Formula & Symmetry & Case & Method & Remark & Result \\
\hline
single Ni atom inserted into an amorphous SiCN:H network with 21 at.% H & - & 0 charge state, average over supercells & DFT (r2SCAN) & the glass is a bond-switching model & Bader atomic charge of Ni at the TS of the hop 0.10 e; total magnetisation at the diffusion saddle point 0.0 μB; distance from Ni to its nearest atom at the transition state of migration 1.86 Å; E_strain(TS) of the amorphous host, migration -0.62 eV \\
interstitial Ni atom in low-density a-SiO2 & - & 0 charge state, average over supercells & DFT (r2SCAN) & the glass is a bond-switching model & Bader charge on the nickel (Ni) atom before migration 0.12 e; total magnetic moment in the initial state of migration 0.0 μB; first-neighbor distance of Ni at the starting point of the migration path 1.75 Å; strain energy of the amorphous host at the initial state of the hop 4.56 eV \\
Ta & P42/mnm & Ni on Ta's site, the lowest of the inequivalent sites & DFT (r2SCAN) & - & Ni Bader charge -1.11 e; atomic magnetic moment of nickel 0 μB; relaxation volume ΔV_rel -9.1 Å3; d_min(Ni-Ta) 2.60 Å \\
an extra Ni atom in amorphous Ta2O5 & - & charge 0, mean over cells' lowest sites & DFT (r2SCAN) & a learned potential made the glass & q_Bader(Ni) 0.42 e; total magnetisation 0.0 μB \\